Computed values

An O atom (bonded to 3 In and 1 Ga; to 3 In without the defect; 3.69 Å from the defect) at interstitial H (charge -1; as a hydroxyl; nearest metals In at 2.6 Å, Zn at 2.6 Å, Ga at 3.0 Å, Ga at 3.0 Å and Ga at 3.1 Å) in InGaZnO4 (amorphous, low density, 5.24 g/cm³) was studied in r²SCAN (remark: not checked against measurements; a learned potential made the glass; metals trap two of the electrons, and in HSE06 such forms are almost never as stable as charge +1; without the cell's charged background, about 0.2 eV higher per unit of positive charge; with the core hole its sign may differ), where its initial-state O 1s core-level shift (CLS) from the mean O binding energy in the defect-free film equals -0.20 eV and its initial-state oxygen 1s core-electron binding energy minus that of the same atom without the defect equals 0.12 eV. An O atom (bonded to 2 In, 1 Ga and 1 Zn; 3.16 Å from the defect) at interstitial H (charge -1; as H on metal; nearest metals Zn at 1.7 Å, Ga at 1.9 Å, Ga at 2.5 Å, Ga at 2.8 Å and Zn at 3.1 Å) in amorphous phase of In-Ga-Zn-O with 1:2:1 cation stoichiometry was studied in HSE06 on r2SCAN geometries (remark: such values missed their lab check; a learned potential made the glass; usually not the lowest form at this charge; includes a lasting rearrangement of the glass), where its ¹⁷O quadrupole coupling C_Q (eQV_zz/h) equals 3.30 MHz. The etch step (*O)2Si(CH3)2 + HF(g) + NH3(g) → (*O)SiF(CH3)2 + *OH + NH3(g) (HF breaking the Si-O back bond, with NH3 as the proton's relay) on amorphous SiO2 with 4.1 × 10¹⁴ Si-CH3 groups/cm² (site: Si, initial bonds: O 1.64 Å, O 1.65 Å, C 1.84 Å, C 1.85 Å, bond broken: 1.64 Å, cell area: 1.45 nm²) was studied in HSE06-D3(BJ)//r2SCAN+rVV10 (remark: may include the release of crowding strain; one patch of a glass that a learned potential made; one site of one small amorphous model), where its theoretical post-step slab gap (thin slab, incl. surface states, free of gaseous products) equals 7.27 eV, its highest occupied energy level of the slab relative to vacuum after the reaction step and removal of any gaseous product equals -8.16 eV and its lowest unoccupied energy level of the slab relative to vacuum after the reaction step and removal of any gaseous product equals -0.88 eV. The band of the antisymmetric Si-H stretch of SiH2 bonded to two Si (one mode per cell) at the reacting site after the step SiH2(g) → SiH2* (at the two atoms of one dimer (bare Si and bare Si)) on clean Si(001)-2×1 (2.4 nm² cell) was studied in GGA-PBEsol (remark: not checked against measurements; the product may have lower forms; rough, from few k-points), where its in-plane IR intensity per cell (x + y) equals 79 km/mol. Within HSE, V_O–H complex near the a-HfO2/a-InGaZn4O7 interface (0.2 Å deep in a-HfO2, measured from interface 1) (remark: one site in one model; one charge is only metastable; the passivant doesn't stay bonded at the defect; includes a wider rearrangement of the stack; this method missed its lab check) is found to have a thermodynamic transition level ε(+3/+1) relative to the valence band maximum of amorphous InGaZn4O7 of 3.40 eV. Within PBE0-D3(BJ)/SMD//B3LYP-D4, the solution-phase Si-Si bond oxidation of SiH2(OH)-Si(SiH3)3 (Si cluster model, oxidizer: H2O2, solvent: water) (3 additional explicit water molecules, 1 M etchant, stepwise oxidation) (remark: this method missed its lab check) is found to have a ΔG‡ at 25 °C (maximum rise in G from the reactants or any prior minimum) of 69.3 kJ/mol and a decadic logarithm of the Eyring–Polanyi rate per bond in s⁻¹ at 25 °C with etchant at 1 mol dm⁻³ of 0.6. Within RPBE on rescaled r2SCAN geometries, a suspended (0001)-oriented film, 1.07 nm in thickness, of ruthenium (space group P63/mmc) (5 atomic layers thick, top surface covered by an ordered chlorine overlayer at 7.9 atoms nm⁻²) (remark: not checked against measurements; the adsorbed atoms are so close that they probably repel and overlap) is found to have a chlorine adsorption energy ΔE_ads per adatom (referenced to ½ Cl2, negative if favorable, without zero-point correction) of -1.31 eV. Within B2GP-PLYP-D3(BJ)//ωB97X-D3(BJ), the gas-phase dissociative ionization e⁻ + RhMeF → RhMe + F⁺ + 2 e⁻ (remark: not checked against measurements; a ground state's spin is unsure) is found to have a thermochemical reaction threshold ΔE(0 K) of 21.15 eV. Within GGA-PBEsol, rock-salt MgO with 5 Be for Mg in 16 formula units (lowest arrangement found, stress-free, space group P1, pseudocubic axes a ≤ b ≤ c) (remark: the same calculation in PBEsol on the r2SCAN+rVV10 structure missed its lab check; the rock-salt cell is probably only metastable) is found to have an ion-clamped dielectric constant in the a direction of 3.18, an ε∞ (E ∥ b) of 3.18 and an optical permittivity ε∞ along c of 3.17. Within r²SCAN, GaN:O (P63mc, [O] = 2.7×10²¹ cm⁻³, 6.25% of N sites) (periodically repeated neutral dopants, lattice constants fixed at the undoped r2SCAN values, no SOC) (remark: not checked against measurements) is found to have a free electrons per dopant of 1. rutile TiO2 with 2 Al for Ti and 1 O vacancy in 8 formula units (lowest arrangement found, (101) film at -1% biaxial strain, space group P1, the ideal rutile cell's axes, single domain at 0 K and fixed strain) was studied in GGA-PBEsol (remark: the same calculation in r2SCAN+rVV10 missed its lab check; r2SCAN+rVV10 missed a lab check of how strain shifts anatase's soft mode; undoped rutile TiO2 comes out much too soft), where its change in out-of-plane polarization from 0 to 1 MV/cm, for the softer sign of the field equals 5.83 μC/cm2 and its energy-storage density W at 1 MV/cm normal to the film in the softer sense equals 2.91 J/cm³. Within a collision-limit estimate on ωB97M(2)//PBE0-D3(BJ), the gas-phase reaction GaCl2(OH) → GaCl(OH) + Cl (remark: not checked against measurements) is found to have a log10(k∞,max/s⁻¹) at 200 °C of -28.3, a log10(k∞,max/s⁻¹) at 300 °C of -20.5 and a log10(k∞,max/s⁻¹) at 400 °C of -15.0. Within HSE06 on r2SCAN+rVV10 geometries, tetragonal (P42/nmc) Hf0.5Zr0.5O2 with Al on 6.25% of the cation sites, compensating vacancies on 1.56% of the O sites and uncompensated vacancies on 3.12% of the O sites (stress-free, one quasi-random Hf15Zr15Al2O61 cell) (remark: the same calculation in r2SCAN+rVV10 missed its lab check) is found to have a relative energy with respect to the ferroelectric Pca2_1 phase of 20.1 meV per formula unit. Within r2SCAN with HSE06 band edges, a substitutional Si impurity at the Zn site in inverse spinel zinc orthostannate (space group P4122) (Wyckoff 4c, CN = 4 (O), d_avg = 1.99 Å) (remark: a further charge may be stable) is found to have a most positive stable charge state of 2 e and a lowest stable charge state q of 0.00 e. Within scalar-relativistic Hartree-Fock, an isolated pair of neutral Na and Ni atoms (lowest electronic state found, head-on collision, by centre-of-mass energy) (remark: not checked against measurements) is found to have a minimum internuclear distance at a collision energy of 3000 eV of 0.2776 Å. a freestanding (-111)-oriented monoclinic HfO2 (P21/c) thin film with a thickness of 5 cation layers (1 O per face in a 44 Å² surface unit cell, each replaced with 2 F) was studied in r2SCAN+rVV10 (remark: not checked against measurements), where its percent change in the distance between cation planes 1 and 2 with respect to the bulk (counting inward from each surface and averaging the two) equals -0.5 % and its percent change in the distance between cation planes 2 and 3 with respect to the bulk (counting inward from each surface and averaging the two) equals 0.0 %.